First-principles data

formula & symmetry & case & functional & result \\
\hline
orthorhombic BiGa$_{2}$SbO$_{8}$ & Cmmm & Mössbauer hyperfine parameters of 121Sb & r2SCAN & δ(Sb) relative to InSb 8.23 mm/s; Sb quadrupole coupling constant 3.05 mm/s; EFG V$_{zz}$ (Sb) -6.95 ×10²¹ V/m²; electric field gradient asymmetry η at the antimony nucleus 0.92 \\
Ag3SbS4 & I-42m & 121Sb Mössbauer spectrum & r2SCAN & δ(Sb) relative to InSb 1.33 mm/s; Sb quadrupole coupling constant -0.14 mm/s; EFG V$_{zz}$ (Sb) 0.32 ×10²¹ V/m²; electric field gradient asymmetry η at the antimony nucleus 0.00 \\
orthorhombic Ti$_{2}$VSbN & Cmcm & Mössbauer hyperfine parameters of 121Sb & r2SCAN & δ(Sb) relative to InSb 1.57 mm/s; Sb quadrupole coupling constant -9.67 mm/s; EFG V$_{zz}$ (Sb) 22.1 ×10²¹ V/m²; electric field gradient asymmetry η at the antimony nucleus 0.33 \\
cubic Nb$_{6}$SnSb & Pm$\bar{3}$ & Mössbauer hyperfine parameters of 121Sb & r2SCAN & δ(Sb) relative to InSb 3.24 mm/s; Sb quadrupole coupling constant 0.00 mm/s \\